Ba3CoNb2O9 (P-3m1), (0001) surface, ending in half a plane of Co over BaO3
functional: r2SCAN+U
out-of-plane displacement of outer cobalt atoms (positive away from the slab centre): -0.54 Å

CuSb6O8(SO4)2(0 1 -1) surface (P-1), top layer O, then OS
functional: r2SCAN+rVV10
out-of-plane displacement of outer oxygen atoms (positive away from the slab centre): -0.18 Å